At the LDA level, MgCoO2 (R-3m) shows a density of states within about 0.2 eV of the Fermi level of 0.674 states/eV per atom, a mean Fermi velocity of 1.293 10⁵ m/s, a spin polarisation near the Fermi level of -99.99 % and a largest spin moment on one atom of 2.538 μB. According to GGA-PBE, TaWMo (Fmm2) (+3% uniaxial strain along [100], other dimensions held) has a density of states within about 0.2 eV of the Fermi level of 0.514 states/eV per atom, a mean Fermi velocity of 6.959 10⁵ m/s, an energy relative to the unstrained cell of 18.46 meV/atom and a uniaxial stress, positive in tension of 11.50 GPa.